Calculated properties

hydroxylated monoclinic HfO2(-111), with 2.3 terminal OH and 2.3 bridging OH per nm², surface Hf atom (bonded to 6 O, and to I of the adsorbate; 1.6 Å below the adsorbate-free surface's top heavy atom; one of 3 alike) beside intact adsorbed TiI4, coverage 0.76 per nm² by r²SCAN on r²SCAN+rVV10 geometries (remark: a bond of the surface opens) → Bader atomic charge q(Hf) in the electronic ground state 2.64 e, final-state Bader charge of Hf, including the core-hole charge 2.74 e, spread of the Hf 4f7/2 initial-state shifts across like atoms (highest minus lowest) 0.30 eV